Computed values

* SrAg2Al2 (space group Cmme), Sn substituting for Al (4-fold site), 1 in 12: HSE06 density of states within about 0.4 eV of the Fermi level 0.394 states/eV per atom
* Au₆Ag₁₅Zn₁₀Ni₂ (space group C2/m), middle impurity pair: HSE06 density of states within about 0.4 eV of the Fermi level 0.258 states/eV per atom
* Ca₃Pt₂Rh₂Ge₄ (space group C2/m), Si-on-Ge substitution (Si_{Ge}) (3-fold site), sublattice concentration 1/12: AM05 density of states within about 0.4 eV of the Fermi level 0.399 states/eV per atom
* Ta₂Ru₃In (space group P4/mmm), neutral vacancy on the Ta sublattice (V_{Ta}), 24-site supercell: rev-vdW-DF2 density of states within about 0.4 eV of the Fermi level 0.291 states/eV per atom